Computed values

Compound  Theory  Remark  Result
amorphous Hf52Si28Ba20 oxide  r2SCAN with HSE06's shift  a learned potential made the glass  calculated E_Tauc 5.83 eV; real part of the refractive index at 633 nm 1.847
Ti0.6Pb0.4O1.6 glass  r2SCAN with HSE06's shift  a learned potential made the glass  calculated E_Tauc 3.62 eV; real part of the refractive index at 633 nm 2.356
amorphous As20Se80  r2SCAN with HSE06's shift  a learned potential made the glass; this method failed a lab check: Tauc gap, between like materials  calculated E_Tauc 1.52 eV
amorphous Si55Al35La10 oxide  r2SCAN with HSE06's shift  a learned potential made the glass  calculated E_Tauc 6.60 eV; real part of the refractive index at 633 nm 1.584
amorphous Ge27Se50Te23  r2SCAN with HSE06's shift  a learned potential made the glass; this method failed a lab check: Tauc gap, between like materials  calculated E_Tauc 1.17 eV
Hf0.61La0.39O1.8 glass  r2SCAN with HSE06's shift  a learned potential made the glass  calculated E_Tauc 5.47 eV; real part of the refractive index at 633 nm 2.073
hafnium aluminum oxynitride glass (Al/(Hf+Al) = 0.05, N/(N+O) = 0.5)  r2SCAN with HSE06's shift  a learned potential made the glass  calculated E_Tauc 3.24 eV; real part of the refractive index at 633 nm 2.455
a-Ta2O5–Nb2O5–La2O3 (57 mol% Ta2O5, 34 mol% Nb2O5, 9 mol% La2O3)  r2SCAN with HSE06's shift  a learned potential made the glass  calculated E_Tauc 4.36 eV; real part of the refractive index at 633 nm 2.136
silicon boron oxynitride glass (B/(Si+B) = 0.24, N/(N+O) = 0.05)  r2SCAN with HSE06's shift  a learned potential made the glass  calculated E_Tauc 7.15 eV; real part of the refractive index at 633 nm 1.500
amorphous Ta50Bi35Ti15 oxide  r2SCAN with HSE06's shift  a learned potential made the glass  calculated E_Tauc 4.04 eV; real part of the refractive index at 633 nm 2.301
Hf0.57Nb0.43O2.21 glass  r2SCAN with HSE06's shift  a learned potential made the glass  calculated E_Tauc 4.29 eV; real part of the refractive index at 633 nm 2.150
yttrium silicon aluminum oxynitride glass (Si/(Y+Si+Al) = 0.33, Al/(Y+Si+Al) = 0.3, N/(N+O) = 0.15)  r2SCAN with HSE06's shift  a learned potential made the glass  calculated E_Tauc 5.22 eV; real part of the refractive index at 633 nm 1.824
Bi0.5Ta0.41Hf0.09O1.95 glass  r2SCAN with HSE06's shift  a learned potential made the glass  calculated E_Tauc 3.89 eV; real part of the refractive index at 633 nm 2.288
silicon yttrium oxynitride glass (Y/(Si+Y) = 0.28, N/(N+O) = 0.35)  r2SCAN with HSE06's shift  a learned potential made the glass  calculated E_Tauc 4.87 eV; real part of the refractive index at 633 nm 1.846
amorphous Sb32Ge7Se61  r2SCAN with HSE06's shift  a learned potential made the glass; this method failed a lab check: Tauc gap, between like materials  calculated E_Tauc 1.51 eV
silicon aluminum oxynitride glass (Al/(Si+Al) = 0.3, N/(N+O) = 0.47)  r2SCAN with HSE06's shift  a learned potential made the glass  calculated E_Tauc 5.18 eV; real part of the refractive index at 633 nm 1.769